Simulation summary

## Mo(110) (clean surface), surface Mo atom (bonded to 10 Mo, and to N of the adsorbate; 0.1 Å above the adsorbate-free surface's top heavy atom) beside the adsorbed product of the step NMe2* → MeN=CH2* + H* (earlier: NMe2 is adsorbed alone), areal coverage of 0.89 per square nanometer
r²SCAN+rVV10 results
remark: the product may have lower forms
shortest bond length Mo-Mo: 2.65 Å
longest bond length Mo-Mo: 3.18 Å
bond length Mo-N (to the adsorbate): 2.20 Å